Calculations on Cl$_{2}$H$_{4}$K$_{3}$Rb$_{3}$ (#5) with HISS yield a minimum optical phonon frequency ω$_{min}$ at the Γ point (imaginary modes negative) of 44.71 1/cm. Calculations on C$_{6}$FeP$_{6}$Sn$_{2}$ (#162) with r2SCAN+rVV10 yield a calculated direct gap E$_{g}$,dir of 0.900 eV. Calculations on VS2H (R3m) with EV93 yield a calculated direct gap E$_{g}$,dir of 2.118 eV. With GW (G0W0@HSE06), we obtain for C2N2S2Se (Pnma) (at 1.5 GPa) a calculated direct gap E$_{g}$,dir of 4.626 eV.